Calculated properties

Calculations on LuPdGa$_{2}$ (Cmcm, no. 63) (r2SCAN structure, axes a < c < b) with r2SCAN+SOC + Boltzmann transport with a constant mean free path (remark: the same calculation in r2SCAN missed its lab check) yield an ordinary low-field Hall coefficient R$_{H}$ for B ∥ a at 295 K (negative for electrons) of 3.19 ×10⁻¹⁰ m³/C, an ordinary Hall effect (OHE) coefficient in a weak b-axis magnetic field at 295 K (negative for electrons) of 5.74 ×10⁻¹⁰ m³/C, an ordinary Hall resistivity per unit field ρ$_{H}$/B at 295 K for weak B along c (negative for electron-like conduction) of 3.33 ×10⁻¹⁰ m³/C and a directional mean of the ordinary Hall coefficient for ω$_{cτ}$ ≪ 1 at 295 K (R$_{H}$ < 0 for electrons) of 4.08 ×10⁻¹⁰ m³/C.
Calculations on LaOsSi$_{3}$ (I4mm, no. 107) (r2SCAN structure) with PBEsol + Boltzmann transport with a constant relaxation time (remark: the same calculation in r2SCAN missed its lab check on Hall coefficients for a constant mean free path) yield an ordinary low-field Hall coefficient R$_{H}$ for B ∥ a at 295 K (negative for electrons) of 2.50 ×10⁻¹⁰ m³/C, an ordinary Hall resistivity per unit field ρ$_{H}$/B at 295 K for weak B along c (negative for electron-like conduction) of 2.91 ×10⁻¹⁰ m³/C and a directional mean of the ordinary Hall coefficient for ω$_{cτ}$ ≪ 1 at 295 K (R$_{H}$ < 0 for electrons) of 2.63 ×10⁻¹⁰ m³/C.
With r2SCAN+SOC + Boltzmann transport with a constant mean free path, we obtain for LuCd$_{3}$ (Cmcm, no. 63) (r2SCAN structure, axes c < a < b) (remark: the same calculation in r2SCAN missed its lab check; the mean Hall coefficient's sign depends on the scattering that is assumed) an ordinary low-field Hall coefficient R$_{H}$ for B ∥ a at 295 K (negative for electrons) of -0.827 ×10⁻¹⁰ m³/C, an ordinary Hall effect (OHE) coefficient in a weak b-axis magnetic field at 295 K (negative for electrons) of 0.225 ×10⁻¹⁰ m³/C, an ordinary Hall resistivity per unit field ρ$_{H}$/B at 295 K for weak B along c (negative for electron-like conduction) of 1.61 ×10⁻¹⁰ m³/C and a directional mean of the ordinary Hall coefficient for ω$_{cτ}$ ≪ 1 at 295 K (R$_{H}$ < 0 for electrons) of 0.337 ×10⁻¹⁰ m³/C.
Calculations on hexagonal Laves phase YOs$_{2}$ (r2SCAN structure) with r2SCAN+SOC + Boltzmann transport with a constant relaxation time (remark: the same calculation in r2SCAN missed its lab check on Hall coefficients for a constant mean free path; a component's sign depends on the scattering that is assumed) yield an ordinary low-field Hall coefficient R$_{H}$ for B ∥ a at 295 K (negative for electrons) of 0.660 ×10⁻¹⁰ m³/C, an ordinary Hall resistivity per unit field ρ$_{H}$/B at 295 K for weak B along c (negative for electron-like conduction) of -4.70 ×10⁻¹⁰ m³/C and a directional mean of the ordinary Hall coefficient for ω$_{cτ}$ ≪ 1 at 295 K (R$_{H}$ < 0 for electrons) of -1.13 ×10⁻¹⁰ m³/C.
With r2SCAN + Boltzmann transport with a constant mean free path, we obtain for famatinite-type Cu$_{3}$AsSe$_{4}$ (r2SCAN structure) (remark: this method missed its lab check; a component's sign depends on the scattering that is assumed) an ordinary low-field Hall coefficient R$_{H}$ for B ∥ a at 295 K (negative for electrons) of 12.4 ×10⁻¹⁰ m³/C, an ordinary Hall resistivity per unit field ρ$_{H}$/B at 295 K for weak B along c (negative for electron-like conduction) of 2.04 ×10⁻¹⁰ m³/C and a directional mean of the ordinary Hall coefficient for ω$_{cτ}$ ≪ 1 at 295 K (R$_{H}$ < 0 for electrons) of 8.94 ×10⁻¹⁰ m³/C.
Calculations on BaGe (Cmcm, no. 63) (r2SCAN structure, axes c < a < b) with HSE06 + Boltzmann transport with a constant relaxation time (remark: the same calculation in r2SCAN missed its lab check on Hall coefficients for a constant mean free path; the mean Hall coefficient's sign depends on the scattering that is assumed; so anisotropic that a polycrystal's value can lie far from the mean) yield an ordinary low-field Hall coefficient R$_{H}$ for B ∥ a at 295 K (negative for electrons) of 2.32 ×10⁻¹⁰ m³/C, an ordinary Hall effect (OHE) coefficient in a weak b-axis magnetic field at 295 K (negative for electrons) of 44.9 ×10⁻¹⁰ m³/C, an ordinary Hall resistivity per unit field ρ$_{H}$/B at 295 K for weak B along c (negative for electron-like conduction) of -31.5 ×10⁻¹⁰ m³/C and a directional mean of the ordinary Hall coefficient for ω$_{cτ}$ ≪ 1 at 295 K (R$_{H}$ < 0 for electrons) of 5.26 ×10⁻¹⁰ m³/C.
With r2SCAN+SOC + Boltzmann transport with a constant mean free path, we obtain for RbAg$_{5}$Se$_{3}$ (P4/nbm, no. 125) (r2SCAN structure) (remark: the same calculation in r2SCAN missed its lab check; its Fermi surface is small, so slight doping could change this greatly; a component's sign depends on the scattering that is assumed; so anisotropic that a polycrystal's value can lie far from the mean) an ordinary low-field Hall coefficient R$_{H}$ for B ∥ a at 295 K (negative for electrons) of -218 ×10⁻¹⁰ m³/C, an ordinary Hall resistivity per unit field ρ$_{H}$/B at 295 K for weak B along c (negative for electron-like conduction) of 10.7 ×10⁻¹⁰ m³/C and a directional mean of the ordinary Hall coefficient for ω$_{cτ}$ ≪ 1 at 295 K (R$_{H}$ < 0 for electrons) of -142 ×10⁻¹⁰ m³/C.
With LAK + Boltzmann transport with a constant mean free path, we obtain for Na$_{2}$PdH$_{2}$ (I4/mmm, no. 139) (r2SCAN structure) (remark: the same calculation in r2SCAN missed its lab check; so anisotropic that a polycrystal's value can lie far from the mean) an ordinary low-field Hall coefficient R$_{H}$ for B ∥ a at 295 K (negative for electrons) of -250 ×10⁻¹⁰ m³/C, an ordinary Hall resistivity per unit field ρ$_{H}$/B at 295 K for weak B along c (negative for electron-like conduction) of -8.19 ×10⁻¹⁰ m³/C and a directional mean of the ordinary Hall coefficient for ω$_{cτ}$ ≪ 1 at 295 K (R$_{H}$ < 0 for electrons) of -170 ×10⁻¹⁰ m³/C.
Calculations on KCu$_{4}$As$_{2}$ (R$\bar{3}$m, no. 166) (r2SCAN structure) with r2SCAN+SOC + Boltzmann transport with a constant relaxation time (remark: the same calculation in r2SCAN missed its lab check on Hall coefficients for a constant mean free path; the mean Hall coefficient's sign depends on the scattering that is assumed; so anisotropic that a polycrystal's value can lie far from the mean; numerically unsure, as it hardly conducts in one direction) yield an ordinary low-field Hall coefficient R$_{H}$ for B ∥ a at 295 K (negative for electrons) of -2.56 ×10⁻¹⁰ m³/C, an ordinary Hall resistivity per unit field ρ$_{H}$/B at 295 K for weak B along c (negative for electron-like conduction) of 3.96 ×10⁻¹⁰ m³/C and a directional mean of the ordinary Hall coefficient for ω$_{cτ}$ ≪ 1 at 295 K (R$_{H}$ < 0 for electrons) of -0.385 ×10⁻¹⁰ m³/C.
Calculations on Ti3Rh5 (Pbam) (r2SCAN structure, axes c < a < b) with LAK + Boltzmann transport with a constant mean free path (remark: the same calculation in r2SCAN missed its lab check) yield an ordinary low-field Hall coefficient R$_{H}$ for B ∥ a at 295 K (negative for electrons) of 3.97 ×10⁻¹⁰ m³/C, an ordinary Hall effect (OHE) coefficient in a weak b-axis magnetic field at 295 K (negative for electrons) of 1.61 ×10⁻¹⁰ m³/C, an ordinary Hall resistivity per unit field ρ$_{H}$/B at 295 K for weak B along c (negative for electron-like conduction) of 5.69 ×10⁻¹⁰ m³/C and a directional mean of the ordinary Hall coefficient for ω$_{cτ}$ ≪ 1 at 295 K (R$_{H}$ < 0 for electrons) of 3.75 ×10⁻¹⁰ m³/C.
Calculations on MgCu$_{2}$ Laves phase (r2SCAN structure) with r2SCAN + Boltzmann transport with a constant mean free path (remark: this method missed its lab check) yield a 295 K ordinary Hall coeff. (low field, − for electrons, + for holes) of -1.92 ×10⁻¹⁰ m³/C.
With r2SCAN + Boltzmann transport with a constant mean free path, we obtain for Zr$_{5}$Sb$_{3}$S (P6$_{3}$/mcm, no. 193) (r2SCAN structure) (remark: this method missed its lab check; a component's sign depends on the scattering that is assumed; so anisotropic that a polycrystal's value can lie far from the mean) an ordinary low-field Hall coefficient R$_{H}$ for B ∥ a at 295 K (negative for electrons) of 2.89 ×10⁻¹⁰ m³/C, an ordinary Hall resistivity per unit field ρ$_{H}$/B at 295 K for weak B along c (negative for electron-like conduction) of 15.1 ×10⁻¹⁰ m³/C and a directional mean of the ordinary Hall coefficient for ω$_{cτ}$ ≪ 1 at 295 K (R$_{H}$ < 0 for electrons) of 6.97 ×10⁻¹⁰ m³/C.
Calculations on ZrPtAl (P$\bar{6}$2m, no. 189) (r2SCAN structure) with HSE06 + Boltzmann transport with a constant relaxation time (remark: the same calculation in r2SCAN missed its lab check on Hall coefficients for a constant mean free path; so anisotropic that a polycrystal's value can lie far from the mean) yield an ordinary low-field Hall coefficient R$_{H}$ for B ∥ a at 295 K (negative for electrons) of 5.51 ×10⁻¹⁰ m³/C, an ordinary Hall resistivity per unit field ρ$_{H}$/B at 295 K for weak B along c (negative for electron-like conduction) of 15.2 ×10⁻¹⁰ m³/C and a directional mean of the ordinary Hall coefficient for ω$_{cτ}$ ≪ 1 at 295 K (R$_{H}$ < 0 for electrons) of 8.73 ×10⁻¹⁰ m³/C.
Calculations on MgIr3Si7 (R-3c) (r2SCAN structure) with PBEsol + Boltzmann transport with a constant relaxation time (remark: the same calculation in r2SCAN missed its lab check on Hall coefficients for a constant mean free path) yield an ordinary low-field Hall coefficient R$_{H}$ for B ∥ a at 295 K (negative for electrons) of 8.45 ×10⁻¹⁰ m³/C, an ordinary Hall resistivity per unit field ρ$_{H}$/B at 295 K for weak B along c (negative for electron-like conduction) of 9.82 ×10⁻¹⁰ m³/C and a directional mean of the ordinary Hall coefficient for ω$_{cτ}$ ≪ 1 at 295 K (R$_{H}$ < 0 for electrons) of 8.91 ×10⁻¹⁰ m³/C.
With HSE06 + Boltzmann transport with a constant mean free path, we obtain for K$_{3}$Hg$_{11}$ (Immm, no. 71) (r2SCAN structure, axes a < b < c) (remark: the same calculation in r2SCAN missed its lab check; the mean Hall coefficient's sign depends on the scattering that is assumed) an ordinary low-field Hall coefficient R$_{H}$ for B ∥ a at 295 K (negative for electrons) of -7.36 ×10⁻¹⁰ m³/C, an ordinary Hall effect (OHE) coefficient in a weak b-axis magnetic field at 295 K (negative for electrons) of 5.35 ×10⁻¹⁰ m³/C, an ordinary Hall resistivity per unit field ρ$_{H}$/B at 295 K for weak B along c (negative for electron-like conduction) of 0.706 ×10⁻¹⁰ m³/C and a directional mean of the ordinary Hall coefficient for ω$_{cτ}$ ≪ 1 at 295 K (R$_{H}$ < 0 for electrons) of -0.437 ×10⁻¹⁰ m³/C.
With HSE06 + Boltzmann transport with a constant relaxation time, we obtain for L12 ZrIr3 (Pm-3m) (r2SCAN structure) (remark: the same calculation in r2SCAN missed its lab check on Hall coefficients for a constant mean free path) a 295 K ordinary Hall coeff. (low field, − for electrons, + for holes) of 3.17 ×10⁻¹⁰ m³/C.
With LAK + Boltzmann transport with a constant relaxation time, we obtain for Ti2Ni-type Hf$_{2}$Co (r2SCAN structure) (remark: the same calculation in r2SCAN missed its lab check on Hall coefficients for a constant mean free path) a 295 K ordinary Hall coeff. (low field, − for electrons, + for holes) of -3.95 ×10⁻¹⁰ m³/C.
With r2SCAN+SOC + Boltzmann transport with a constant relaxation time, we obtain for ScOsB$_{2}$ (Pnma, no. 62) (r2SCAN structure, axes b < a < c) (remark: the same calculation in r2SCAN missed its lab check on Hall coefficients for a constant mean free path) an ordinary low-field Hall coefficient R$_{H}$ for B ∥ a at 295 K (negative for electrons) of -21.0 ×10⁻¹⁰ m³/C, an ordinary Hall effect (OHE) coefficient in a weak b-axis magnetic field at 295 K (negative for electrons) of 4.17 ×10⁻¹⁰ m³/C, an ordinary Hall resistivity per unit field ρ$_{H}$/B at 295 K for weak B along c (negative for electron-like conduction) of -1.24 ×10⁻¹⁰ m³/C and a directional mean of the ordinary Hall coefficient for ω$_{cτ}$ ≪ 1 at 295 K (R$_{H}$ < 0 for electrons) of -6.02 ×10⁻¹⁰ m³/C.
Calculations on ScPt$_{2}$Si (Cmcm, no. 63) (r2SCAN structure, axes a < c < b) with LAK + Boltzmann transport with a constant relaxation time (remark: the same calculation in r2SCAN missed its lab check on Hall coefficients for a constant mean free path; a component's sign depends on the scattering that is assumed; so anisotropic that a polycrystal's value can lie far from the mean) yield an ordinary low-field Hall coefficient R$_{H}$ for B ∥ a at 295 K (negative for electrons) of -2.58 ×10⁻¹⁰ m³/C, an ordinary Hall effect (OHE) coefficient in a weak b-axis magnetic field at 295 K (negative for electrons) of 2.33 ×10⁻¹⁰ m³/C, an ordinary Hall resistivity per unit field ρ$_{H}$/B at 295 K for weak B along c (negative for electron-like conduction) of 2.34 ×10⁻¹⁰ m³/C and a directional mean of the ordinary Hall coefficient for ω$_{cτ}$ ≪ 1 at 295 K (R$_{H}$ < 0 for electrons) of 0.697 ×10⁻¹⁰ m³/C.
Calculations on Cu$_{2}$GeS$_{3}$ (Imm2, no. 44) (r2SCAN structure, axes a < c < b) with r2SCAN + Boltzmann transport with a constant relaxation time (remark: this method missed its lab check on Hall coefficients for a constant mean free path; its Fermi surface is small, so slight doping could change this greatly; it has a gap, or nearly one, in some functional, so may be no metal; a component's sign depends on the scattering that is assumed; so anisotropic that a polycrystal's value can lie far from the mean) yield an ordinary low-field Hall coefficient R$_{H}$ for B ∥ a at 295 K (negative for electrons) of -1410 ×10⁻¹⁰ m³/C, an ordinary Hall effect (OHE) coefficient in a weak b-axis magnetic field at 295 K (negative for electrons) of -307 ×10⁻¹⁰ m³/C, an ordinary Hall resistivity per unit field ρ$_{H}$/B at 295 K for weak B along c (negative for electron-like conduction) of -1240 ×10⁻¹⁰ m³/C and a directional mean of the ordinary Hall coefficient for ω$_{cτ}$ ≪ 1 at 295 K (R$_{H}$ < 0 for electrons) of -984 ×10⁻¹⁰ m³/C.
With PBEsol + Boltzmann transport with a constant relaxation time, we obtain for NbS (P-6m2) (r2SCAN structure) (remark: the same calculation in r2SCAN missed its lab check on Hall coefficients for a constant mean free path) an ordinary low-field Hall coefficient R$_{H}$ for B ∥ a at 295 K (negative for electrons) of -0.952 ×10⁻¹⁰ m³/C, an ordinary Hall resistivity per unit field ρ$_{H}$/B at 295 K for weak B along c (negative for electron-like conduction) of -2.03 ×10⁻¹⁰ m³/C and a directional mean of the ordinary Hall coefficient for ω$_{cτ}$ ≪ 1 at 295 K (R$_{H}$ < 0 for electrons) of -1.31 ×10⁻¹⁰ m³/C.
With r2SCAN+SOC + Boltzmann transport with a constant relaxation time, we obtain for L21 Ni$_{2}$HfAl (r2SCAN structure) (remark: the same calculation in r2SCAN missed its lab check on Hall coefficients for a constant mean free path; the mean Hall coefficient's sign depends on the scattering that is assumed) a 295 K ordinary Hall coeff. (low field, − for electrons, + for holes) of -0.098 ×10⁻¹⁰ m³/C.
Calculations on Ta2NiS5 (Cmcm) (r2SCAN structure, axes a < b < c) with r2SCAN + Boltzmann transport with a constant relaxation time (remark: this method missed its lab check on Hall coefficients for a constant mean free path; without dispersion, so weakly bound layers or chains may lie too far apart; its Fermi surface is small, so slight doping could change this greatly; it has a gap, or nearly one, in some functional, so may be no metal; the mean Hall coefficient's sign depends on the scattering that is assumed; so anisotropic that a polycrystal's value can lie far from the mean; numerically unsure, as it hardly conducts in one direction) yield an ordinary low-field Hall coefficient R$_{H}$ for B ∥ a at 295 K (negative for electrons) of 84.8 ×10⁻¹⁰ m³/C, an ordinary Hall effect (OHE) coefficient in a weak b-axis magnetic field at 295 K (negative for electrons) of 508 ×10⁻¹⁰ m³/C, an ordinary Hall resistivity per unit field ρ$_{H}$/B at 295 K for weak B along c (negative for electron-like conduction) of -364 ×10⁻¹⁰ m³/C and a directional mean of the ordinary Hall coefficient for ω$_{cτ}$ ≪ 1 at 295 K (R$_{H}$ < 0 for electrons) of 76.2 ×10⁻¹⁰ m³/C.
With HSE06 + Boltzmann transport with a constant mean free path, we obtain for LuOs$_{3}$B$_{2}$ (P6/mmm, no. 191) (r2SCAN structure) (remark: the same calculation in r2SCAN missed its lab check; the mean Hall coefficient's sign depends on the scattering that is assumed) an ordinary low-field Hall coefficient R$_{H}$ for B ∥ a at 295 K (negative for electrons) of -0.577 ×10⁻¹⁰ m³/C, an ordinary Hall resistivity per unit field ρ$_{H}$/B at 295 K for weak B along c (negative for electron-like conduction) of 0.632 ×10⁻¹⁰ m³/C and a directional mean of the ordinary Hall coefficient for ω$_{cτ}$ ≪ 1 at 295 K (R$_{H}$ < 0 for electrons) of -0.174 ×10⁻¹⁰ m³/C.